{"formula": "orthorhombic YSc₂O₄", "sg": "Cmcm", "xc": "DFT (r2SCAN)", "real part ε1 of the complex permittivity for 633 nm light": -0.46, "imaginary part of the dielectric function at 633 nm": 1.6}
{"formula": "monoclinic CsEuAsS₃", "sg": "P2₁/c", "xc": "r2SCAN+rVV10", "Cs 5p orbital occupancy per atom": 6.0, "Cs 5p-band center vs. VBM (occupied states) [eV]": -9.83, "Eu 5d orbital occupancy per atom": 1.3, "Eu 4f orbital occupancy per atom": 6.9, "Eu 4f-band center vs. VBM (occupied states) [eV]": -0.11, "As 4s orbital occupancy per atom": 1.7}